With r2SCAN meta-GGA, we obtain for Sc incorporated on the Ni sublattice (Sc$_{Ni}$) in Ni$_2$In$_3$ (space group P-3m1) (doped with 8.33% scandium) an a of 4.433 Å, a length of lattice vector c of 5.362 Å, an average nearest-neighbor distance at the 11-coordinate dopant site of 2.860 Å and a volumetric strain based on volume per atom of 3.722 %.

Calculations on the (110) surface of LaYRhCu (space group F-43m) (12.3 Å film) with DFT (PBEsol) yield a WF of 2.91 eV.

With DFT (PBEsol), we obtain for the (1 0 1) surface of BaAl$_2$Ge$_2$ (space group I4/mmm) (t$_{film}$ = 8.1 Å) a mean nearest-neighbour distance of 2.706 Å, a film thickness t from the outermost nuclear positions of 6.814 Å and a shortest interatomic distance of 2.494 Å.

With r2SCAN meta-GGA, we obtain for YScCu$_2$O$_2$Se$_2$ (space group P4mm) an atomic volume of 15.6 Å³ per atom.

Calculations on the (1 1 0) surface of SrLa$_4$Se$_5$ (space group I4/mmm) (t$_{film}$ = 12.1 Å) with r²SCAN+D3(BJ) yield a computed E$_g$ of 0.00 eV.

Calculations on Se incorporated on the Te sublattice (Se$_{Te}$) in CdI2-type HfTe$_2$ (substituted fraction x = 1/18) with rev-vdW-DF2 yield a density of states within about 0.4 eV of the Fermi energy of 0.247 states/eV per atom.

With rVV10, we obtain for a sheet of TaSnS$_4$ (space group P2$_1$/m) (2 monolayers) a WF of 5.76 eV.

Calculations on Ga$_3$B$_{15}$P$_{16}$O$_2$ (space group P3) (large pair separation) with DFT (PBEsol) yield a density of states within about 0.4 eV of the Fermi energy of 0.104 states/eV per atom.

With optB88-vdW, we obtain for a (11-20) film of SrHgO$_2$ (thickness ~12 Å, Cd replacing the outermost Hg atoms) a CBM depth below vacuum of 2.30 eV.

Calculations on the (1 1 0) surface of RbCl$_2$F (space group P4/mmm) (t$_{film}$ = 8.4 Å) with DFT (PBEsol) yield a CBM depth below vacuum of 3.80 eV.

With DFT (PBEsol), we obtain for Cu incorporated on the Fe sublattice (Cu$_{Fe}$) (site 1 of 2) in Fe$_3$Ni (space group I4/mmm) (substituted fraction x = 1/27) a substitution energy of -0.06 eV.

With r2SCAN meta-GGA, we obtain for a neutral Ti-on-Nb antisite defect (Ti$_{Nb}$) (site 2 of 2) in TiNb (space group I4/mmm) (32-site supercell, μ_Ti at the Ti-rich limit) an E$_{form}$ of 0.10 eV.

Calculations on the (10-10) surface of BaMo$_3$Se$_3$ (space group P6$_3$/m) (t$_{film}$ = 7.7 Å) with r2SCAN meta-GGA yield a surface energy σ of 0.39 J m-2.

With r²SCAN+D4, we obtain for S incorporated on the C sublattice (S$_{C}$) (6-fold site) in Al$_6$C$_3$N$_2$ (space group R-3m) (substituted fraction x = 1/12) (remark: doubtful) a net μ$_{spin}$ per cell of 0.444 Bohr magnetons and a largest on-site spin moment of 0.018 Bohr magnetons.

With DFT (PBEsol), we obtain for Sn substituting for As (next to 1 As and 5 In) in InGaAs2 (space group Amm2) (1 in 24) a substitution energy of 0.35 eV.

Calculations on the (1 1 0) surface of ordered RuGe$_{0.2}$Si$_{0.8}$ (space group P4/mmm) (t$_{film}$ = 8.3 Å) with DFT (PBEsol) yield a surface energy σ of 1.87 J m-2.

With DFT (PBEsol), we obtain for a neutral As vacancy in Ti3AsN (space group Cmcm) (30-atom cell) a density of states within about 0.4 eV of the Fermi energy of 0.595 states/eV per atom.

Calculations on Ga incorporated on the Al sublattice (Ga$_{Al}$) in AlBP$_2$ (space group Pmn2$_1$) (substituted fraction x = 1/8) with DFT-LDA (remark: doubtful: it includes the strain energy of another functional's geometry) yield a substitution energy of 0.33 eV.

With r2SCAN meta-GGA, we obtain for Sr$_2$NiBiO$_6$ (space group I4/mmm) an atomic volume of 12.8 Å³ per atom.

Calculations on a neutral La-on-K antisite defect (La$_{K}$) in KLaTi$_2$O$_6$ (space group Imm2) (vs. pure elements, 40 atoms/cell) with MACE-MPA-0 (machine-learned potential) yield an E$_{form}$ of -3.98 eV.

With r2SCAN meta-GGA, we obtain for Mg$_2$NbSb$_3$ (space group Cmcm) a reflectance at 589 nm of 51.12 %, an imaginary part of the refractive index at 589 nm of 2.923, a 193 nm refractive index of 1.232 and an imaginary part of the refractive index at 193 nm of 2.211.

Calculations on AlGaSi2O6 (space group P31m, trigonal) with MACE-MPA-0 (machine-learned potential) yield a S-wave velocity of the polycrystalline material of 4.523 km s⁻¹ and an elastic Debye temperature θ$_D$ of 662.9 K.

With r2SCAN meta-GGA, we obtain for Ga incorporated on the Ni sublattice (Ga$_{Ni}$) (next to 4 Ni, 4 Pd and 4 Pt) in FePtPd$_3$Ni$_3$ (space group P-4m2) (substituted fraction x = 1/12) a density of states within about 0.4 eV of the Fermi energy of 0.867 states/eV per atom, a spin polarisation near the Fermi level of -62.20 %, a net μ$_{spin}$ per cell of 26.44 Bohr magnetons and a largest on-site spin moment of 3.437 Bohr magnetons.

With DFT (PBEsol), we obtain for In substituting for Sn in Nb4SnC2P (space group P-6m2) (1 in 4) a substitution energy of 0.06 eV.